Calculated properties

Te replacing Br in Rb2SeBr4 (space group I4/mmm) (1 of 16 replaced) was studied in DFT-LDA, where its computed HOMO-LUMO energy gap ΔEHL equals 0.315 eV.
Within r2SCAN meta-GGA, Se substituting for O (next to 1 Nb and 2 Ru) in RuNbO4 (space group P-421m) (1 in 16) is found to have a D(E) averaged from about 0.4 eV below to about 0.4 eV above EF of 0.334 states/eV per atom.
Within HSE06 hybrid DFT, the (110) surface plane of Cs3CoH6 (space group Fm-3m) (6.2-Å-thick slab) is found to have a computed smallest direct gap of 2.551 eV.
Within r2SCAN meta-GGA, a neutral Sc monovacancy in Sc2IrCu (space group P4/mmm) (simulation box of 32 atoms) is found to have a D(E) averaged from about 0.4 eV below to about 0.4 eV above EF of 0.539 states/eV per atom.
InGeTe3 (space group P-31m) was studied in r2SCAN+D3(BJ), where its atomic volume equals 31.9 A^3/atom.
Within r2SCAN meta-GGA, B2 YbZn (space group Pm-3m) (remark: doubtful) is found to have a D(E) averaged from about 0.4 eV below to about 0.4 eV above EF of 4.059 states/eV per atom.
Within PET-OMAD-S (machine-learned potential), InGaAl2P2Sb2 (space group Cm) is found to have a polycrystalline longitudinal elastic wave velocity vl of 4.693 km s⁻¹, a polycrystalline shear wave velocity of 2.554 km s⁻¹ and a Debye characteristic temperature from elastic data of 288.3 K.
KHBr2 (space group I4/mcm) was studied in GGA-PBEsol, where its atomic volume equals 27.1 A^3/atom.
The (11-20) surface plane of Sc2Pd3Sn2 (space group R3m) (11.3-Å-thick slab) was studied in r2SCAN+SOC (remark: doubtful: it includes the strain energy of another functional's geometry), where its surface energy per unit area equals 1.27 J/m2.
Within GGA-PBEsol, Co2Pt4Ni3 (space group C2/m) is found to have a crystallographic density Dx of 15.69 g/cm^3, a mean distance to the closest neighbouring atom of 2.554 Å, a cell parameter a of 8.177 Å, a lattice constant b of 3.721 Å, a cell length c of 7.819 Å and a ∠(a, c) of the conventional cell of 107.1 deg.
Within HSE06 hybrid DFT, Si substituting for Ge (site 2 of 3) in Sn2Ge3 (space group C2/m) (1 in 18) is found to have a substitution energy of 0.21 eV.
A neutral Cd monovacancy (next to 3 S and 1 Te) in Cd2Hg3STe4 (space group Cm) (30 atoms per supercell, pure elements as reference) was studied in HSE06 hybrid DFT (remark: doubtful), where its formation energy E_f equals 3.23 eV.
In replacing Si in Zr2Rh3Si (space group R-3m) (1 of 4 replaced) was studied in r2SCAN-L, where its D(E) averaged from about 0.4 eV below to about 0.4 eV above EF equals 0.698 states/eV per atom.
Within r2SCAN meta-GGA, a neutral Sr vacancy in Sr2Au3AgGa4 (space group P-4m2) (30-atom cell) is found to have an average outward movement of the atoms coordinating the defect site of -0.038 Å and a largest displacement magnitude among host-lattice atoms of 0.289 Å.
Within MACE-MPA-0 (machine-learned potential), Ta5Nb2C7 (space group R-3m) is found to have a second-order elastic constant C44 of 233.8 GPa and a Hill-averaged Poisson ratio of 0.266.
Within r2SCAN meta-GGA, Au replacing In in D022 Pd3In (1 of 8 replaced) (remark: doubtful) is found to have a substitution energy of 1.69 eV.